Computed values

Q: What does transition-state theory on ωB97M-V//r2SCAN+rVV10 give for the reaction Mg(C5H5)2(g) + NH2* → NH(MgC5H5)* + C5H6(g) (exchange with a surface group; the two bonds swap partners) at a surface Ga atom on otherwise hydrogen-covered Al0.25Ga0.75N(0001) surface (θ(H) = 3/4, H adsorbed on a neighbouring Ga atom, in-plane cell area 1.04 nm²) (remark: not checked against measurements; a higher saddle may lie on the way; one random arrangement of the alloy; the saddle covers only a later part of the step; the surface rearranged as it relaxed)?
A: The log10 k (s⁻¹) for barrier crossing from the initial state of the path, 700 °C is 2.9, the log10 k (s⁻¹) for barrier crossing from the initial state of the path, 900 °C is 4.8 and the log10 k (s⁻¹) for barrier crossing from the initial state of the path, 1100 °C is 6.1.

Q: What does r2SCAN give for an O atom (bonded to 2 Ga and 1 Zn at 1.86 to 1.91 Å) in InGaZnO4 in a low-density amorphous state at 4.75 g/cm³ (defect-free, melt-quenched sample 3) (remark: such values missed their lab check; a learned potential made the glass)?
A: The NQCC C_Q for ¹⁷O is 4.60 MHz and the EFG asymmetry parameter η is 0.70.

Task: estimate the PBE0-D3(BJ)/SMD//B3LYP-D4 with no outer waters result for the aqueous conversion of [Hf(C6H5O7)(OH)(H2O)3] (distorted capped trigonal prismatic, singlet, ligand bound by 1 alcohol O and 2 carboxyl O, protonated at carboxyl O) to [Hf(C6H6O7)(OH)2(H2O)] (octahedral, singlet, ligand bound by 1 alcohol OH and 2 carboxyl O, protonated at carboxyl O and coordinated alcohol O) (balanced by liquid water; ligand, in any protonation state: citrate) (remark: not checked against measurements).
Answer: ΔG° at 25 °C 0.2 kJ/mol

Q: What does r2SCAN+rVV10 give for the reaction H2S(g) → S(surface) + H2(g) on initially bare RuAl(110), after adsorbing 4.0 S per nm² (1.00 nm² cell) (remark: this method missed its lab check; r2SCAN+rVV10's magnetism here may be an artefact)?
A: The integral reaction energy at this coverage, averaged from zero coverage is -2.37 eV.

Q: What does ωB97M-V/SMD//B3LYP-D4 give for the cleavage of the Si–Ge bond by aqueous HF2⁻ in the SiH2(OH)-Ge(SiH3)3 cluster model of SiGe (3 additional explicit H₂O, etchant at 1 mol L⁻¹, associative reaction path) (remark: this method missed its lab check; the vibrations don't confirm a saddle)?
A: The electronic energy of the second saddle point (Si-Ge breaking) relative to the separated-reactant asymptote is -47.2 kJ/mol.

Task: estimate the B2GP-PLYP-D3(BJ)//ωB97X-D3(BJ) result for the dissociative attachment process e + TiFCl3 → F⁻ + TiCl3 in the gas phase (remark: not checked against measurements).
Answer: thermochemical onset at 0 K 2.19 eV

Task: estimate the r2SCAN molecular dynamics result for the recoil ejection of O from the surface of rearranged form of amorphous SiO2 with F (O bonded to 2 Si atoms of the slab and 0.80 Å lower than the highest atom, initial velocity along the outward normal, 1.45 nm² supercell, T = 0 K) (remark: not checked against measurements; a learned potential made the glass).
Answer: threshold recoil energy 10.9 eV and ratio of threshold recoil energy to frozen-atom removal energy 1.15

Task: estimate the transition-state theory on rev-vdW-DF2//r2SCAN+rVV10 result for the reaction H* + H* → H2(g) (recombinative desorption) at neighbouring atoms of two dimers in one row (Ge-H and Ge-H) on H-covered Si0.75Ge0.25(001)-2×1, coherently strained to Si (−1.0% in-plane strain) (2.36 nm² surface cell) (remark: r2SCAN+rVV10 missed its lab check on barriers; one random arrangement of the alloy).
Answer: log10(k/s⁻¹) at 400 °C 4.5, log10(k/s⁻¹) at 600 °C 6.8, log10(k/s⁻¹) at 800 °C 8.3 and log10(k/s⁻¹) at 1000 °C 9.3

Task: estimate the r2SCAN with half a core hole result for an O atom (of a hydroxyl; neighbours Zn at 1.99 Å (which has 4 O), Zn at 2.04 Å (5 O), Zn at 2.14 Å (5 O); H at 0.984 Å; 0.98 Å from the defect) at interstitial H (charge +1; as a hydroxyl; nearest metals Zn at 2.3 Å, Zn at 2.4 Å, Zn at 2.4 Å, Zn at 2.6 Å and Zn at 2.7 Å) in amorphous In-Ga-Zn-O (In:Ga:Zn = 1:1:4) (1 eV broadening, energies calibrated against the measured ZnO peak) (remark: not checked against measurements; a learned potential made the glass; includes a lasting rearrangement of the glass).
Answer: O K-edge absorption cross section at the 1st of 2 peaks 1.54 Mb and X-ray absorption cross-section σ at the 2nd of 2 O K-edge peaks 0.48 Mb

Q: What does r2SCAN-D4//ωB97X-D3(BJ) give for the gas-phase dissociative ionization e⁻ + TaCl3(OiPr) → TaCl2(OiPr) + Cl⁺ + 2 e⁻ (remark: not checked against measurements)?
A: The thermochemical onset at 0 K is 17.46 eV.

Q: What does HSE06 give for the point defect O_i in cadmoselite (CdSe) (remark: a lower state may be missing; spin-orbit coupling matters here, and is left out; this method missed its lab check)?
A: The (+1/0) thermodynamic transition level above the valence band edge is 0.27 eV and the (+1/0) thermodynamic transition level below the conduction band edge is 1.32 eV.

Q: What does optB88-vdW//rev-vdW-DF2 give for TiBr2 adsorbed on Al-terminated γ-TiAl(110) (remark: the same calculation in rev-vdW-DF2 missed its lab check)?
A: The formation energy with Ti(s), HBr(g) and H2(g) as reference states is -4.04 eV.